Sr$_2$PdCu$_4$Sb$_3$ in P$\bar{4}$m2 by DFT (r2SCAN) → average Bader volume of Sr 18.8 Å3, average Bader volume of Pd 22.1 Å3, average Bader volume of Cu 16.1 Å3, average Bader volume of Sb 28.7 Å3
CaYIn$_2$Te$_4$ in P2/m by r2SCAN+rVV10 → imaginary part of the interband dielectric function at 3 eV 9.2, imaginary part of the interband dielectric function at 5 eV 12